{"compound": "gaseous Sn(SH)3", "system": "name: tris(sulfanyl)tin", "method": "binary-encounter-Bethe (BEB) theory on G0W0 levels//ωB97X-D3(BJ)", "remark": "not checked against measurements", "E(σ_max) for electron-impact ionization [eV]": 57}
{"compound": "polar Pca2_1 Hf0.5Zr0.5O2(001) slab between the Ta faces of two TaN(111) electrodes shorted together", "system": "8 cation planes thick, ordered alloy, rock-salt TaN strained to fit the film, abrupt single-domain model, polarization counted from cubic fluorite, with 1/2 O removed and 1/2 N added for each outermost cation at its top interface, polarized toward the top interface", "method": "RPBE on r2SCAN+rVV10 geometries", "remark": "not checked against measurements; an electrode reconstructed; a band edge is near the Fermi level in r2SCAN+rVV10, so carriers may spill into the film", "electric field in the film perpendicular to the interfaces (positive in the polarisation direction) [MV/cm]": -3.7}
{"compound": "α-cristobalite SiO2(101) with 4.9 single silanols per nm²", "system": "band of the symmetric C-H stretch of CH2 bonded to C and O (the higher in wavenumber of 2 such; one mode per cell) at the reacting site after the step O-HfCl3* + glycol → O-HfCl2(OCH2CH2OH)* + HCl (earlier: HfCl4 binds at O-H and loses Cl as HCl), 1.6 nm² cell", "method": "r2SCAN+rVV10", "remark": "such values missed their lab check in r2SCAN+rVV10; the product may have lower forms", "harmonic normal-mode frequency [cm-1]": 3029, "Morse-estimated fundamental ν01 [cm-1]": 2898, "harmonic vibrational frequency upon H-to-D isotopic substitution [cm-1]": 2202}
{"compound": "amorphous indium gallium zinc oxide with an atomic ratio of In:Ga:Zn = 1:2:1", "system": "Ga atom (bonded to 5 O at 1.83 to 2.15 Å), defect-free, melt-quenched sample 7", "method": "HSE06 on r2SCAN geometries", "remark": "such values missed their lab check; a learned potential made the glass", "⁷¹Ga QCC (C_Q) [MHz]": -22.9}
{"compound": "reaction Al(C2H5)(hfac)* → Al(hfac)* + C2H5* on Al/Cu-terminated θ-CuAl2(101)", "system": "hfac: hexafluoroacetylacetonate", "method": "optB88-vdW//rev-vdW-DF2", "remark": "the same calculation in rev-vdW-DF2 missed its lab check", "intrinsic activation energy of the surface step, from the adsorbed reactant [eV]": 0.88}
{"compound": "amorphous In-Ga-Zn oxide (In:Ga:Zn = 5:1:6)", "system": "In atom (bonded to 5 O; 3.56 Å from the defect) at an O vacancy holding one H (charge -1; as H on metal; the missing O was bonded to 2 In and 1 Ga; nearest metals Ga at 1.6 Å, In at 1.7 Å, In at 2.4 Å, Zn at 3.3 Å and Zn at 3.7 Å)", "method": "r²SCAN", "remark": "not checked against measurements; a learned potential made the glass; it may ionize in a larger cell; metals trap two of the electrons, and in HSE06 such forms are almost never as stable as charge +1; without the cell's charged background, about 0.2 eV higher per unit of positive charge; with the core hole its sign may differ", "initial-state ΔBE(In 1s) vs. the In mean in the defect-free film [eV]": -0.07, "In 1s binding energy shift without final-state effects, relative to the same atom in the absence of the defect [eV]": -0.01}
{"compound": "amorphous HfO2 with 6.7 F per nm²", "system": "N atom (bonded to 2 C and Hf, and to Hf of the surface; one of 2 alike) of intact adsorbed HfCp(NMe2)3, coverage 0.84 per nm²", "method": "HSE06 ΔSCF on r2SCAN+rVV10 geometries", "remark": "not checked against measurements; one small patch, and a learned potential made the glass; the surface is metastable, as it has a lower form", "N 1s CLS referenced to N bonded to 2 C and Hf in free CpHf(NMe2)3, average of 3 like atoms [eV]": 1.14}
{"compound": "rutile GeO2", "space_group": "P4_2/mnm", "system": "Pt(i) defect", "method": "DD-RSH-CAM", "remark": "a lower state may be missing; spin-orbit coupling matters here, and is left out; less sure for a partly filled d or f shell; a charge may not be stable; the host's gap may be too wide; this method missed its lab check", "(+3/+4) transition level above the valence band [eV]": 2.53, "(+3/+4) transition level below the conduction band [eV]": 2.67, "(+2/+3) triple donor level above the valence band [eV]": 2.53, "(+2/+3) triple donor level below the conduction band [eV]": 2.66}
{"compound": "amorphous In-Zn-O with In:Zn = 1:1", "system": "Zn atom (bonded to 5 O; to 4 O without the defect; 2.62 Å from the defect) at interstitial H (charge +1; as a hydroxyl; nearest metals Zn at 2.5 Å, Zn at 2.6 Å, Zn at 2.6 Å, In at 2.6 Å and In at 2.8 Å)", "method": "HSE06 on r2SCAN geometries", "remark": "such values missed their lab check; a learned potential made the glass", "electric quadrupole interaction constant C_Q(⁶⁷Zn) [MHz]": 13.5}
{"compound": "germanium dangling bond back-bonded to three germanium atoms near the interface of GeO2 with Ge(001)", "system": "1.5 Å into the Ge from interface 2, total charge 0, reaction: Ge-H + HF → Ge-F + H2", "method": "r2SCAN+rVV10", "remark": "one path at one site in one model; the reactants have a lower arrangement; not checked against measurements", "activation barrier in the forward direction [eV]": 1.69, "energy of the final state relative to the initial state [eV]": 0.07}
{"compound": "RuCp2 adsorbed on Al-terminated RuAl(100) precovered with 3.1 CH3CH(CH2)CH3 per nm²", "system": "1.61 nm² surface supercell", "method": "RPBE//rev-vdW-DF2", "remark": "the same calculation in rev-vdW-DF2 missed its lab check on clean surfaces", "adsorption energy, with more negative values meaning stronger binding [eV]": 1.06, "coverage-induced change in adsorption energy from the clean surface (positive if weaker) [eV]": 0.89}
{"compound": "Si", "system": "Se(Si)–H(i), charge 0, spin 1/2, about C3v symmetry, nucleus: Si with 4 Si at 2.35 to 2.36 Å, 3.76 Å from the atom with the most spin, mean of 6 alike", "method": "r2SCAN on HSE06 geometries", "remark": "the cell is far too small for this state", "local spin population from Voronoi analysis [electrons]": 0.014}